Computed values

| Compound | System | Method | Remark | Minimum segregation energy over all sites, relative to the most stable bulk W site (negative if bound) [eV] |
|---|---|---|---|---|
| Si at the Σ5 (310)[001] symmetric tilt boundary in body-centred cubic W | 1.26 at/nm² of solute | DFT-r2SCAN | this method missed its lab check | -1.14 |